r²SCAN run on Sn4AuCs3(110) slab [Pmmn] finished: ionization potential = 2.11 eV
r²SCAN run on NiGeTeO6 [P-31c], (0001) surface finished: ionization potential = 6.83 eV